[DFT-r2SCAN] ordered Cd0.75Hg0.25Se0.5Te0.5 (P3m1) (remark: doubtful: the gap is so narrow that the bands may be inverted): m_h* (harmonic average over directions) = 0.122 m_e